Compound & Symmetry & Theory & Formation enthalpy [eV per atom] \\
\hline
tetragonal ordered HgTe$_{0.75}$S$_{0.25}$ & P$\bar{4}$m2 & HSE06 & -0.25 \\
α-BiB$_{3}$O$_{6}$ & C2 & HSE06 & -2.21 \\
Sc3AlN2 & Cmcm & r2SCAN & -1.58 \\
CaMnPF & P4/nmm & r2SCAN & -2.23 \\
Ba3Ru2O9 & R-3c & r2SCAN & -2.05 \\
rhombohedral AlSc$_{3}$O$_{6}$ & R$\bar{3}$ & r2SCAN0 & -3.81 \\
monoclinic SnMgAsP & Cc & HSE06 & -0.39 \\
triclinic V$_{4}$Li$_{3}$O$_{12}$ & P1 & r2SCAN & -2.35 \\